Computed values

wurtzite AlN in P6₃mc, #186, (Hᵢ + Hf_Al) complex, charge -1, spin 1/2, about C1 symmetry, nucleus: N with 4 Al at 1.86 to 1.91 Å, 3.62 Å from the atom with the most spin by PBEsol on HSE06 geometries -> isotropic hyperfine parameter A_iso of ¹⁴N 28.9 MHz, ¹⁴N anisotropic hyperfine constant b (A∥ = a + 2b) 1.44 MHz, ¹⁴N quadrupole coupling constant e²qQ/h -0.15 MHz, atomic spin population (Voronoi partitioning) 0.046 electrons